DFT results

Q: What does HSE06 hybrid DFT give for the (100) surface of CaAu2Si2 (I4/mmm) (8.6 Å film)?
A: The computed energy gap is 0.00 eV.

Q: What does HSE06+D3(BJ) give for monoclinic Te12 Ti1 Zr3 (Cm)?
A: The computed energy gap is 0.00 eV.

Q: What does DFT (PBEsol) give for rhombohedral Cs1 H1 Se1 (R3m)?
A: The computed energy gap is 2.59 eV.

Task: estimate the HSE06 hybrid DFT result for a (100) film of Co1 Ir2 Ni1 (about 7 Å thick, with Fe for the outermost Co).
Answer: computed energy gap 0.00 eV